DFT results

MgCdSe2 (P3m1, #156), N_Se, site 1b at 1/3 2/3 0.11, in the growth that favours it most by r²SCAN+rVV10 with HSE06 band edges → formation energy (charge +3, Fermi level at VBM) 2.86 eV, formation energy (charge +2, Fermi level at VBM) 2.92 eV, formation energy (charge 0, Fermi level at VBM) 3.13 eV, formation energy (charge -1, Fermi level at VBM) 3.51 eV
VCoSi (Pnma, #62), v_V^0, V-rich by r²SCAN → E_f 3.10 eV
CuAlTeS (Cc), (11-1) surface, ending in Te over Al, Te and Al, from the bulk band edges by r²SCAN → CBM depth below vacuum 3.48 eV
InAlP2 (I-42d, #122), Mg_In by r²SCAN with HSE06 band edges → E(0/1−) - E_VBM 0.05 eV, E_CBM - E(0/1−) 2.30 eV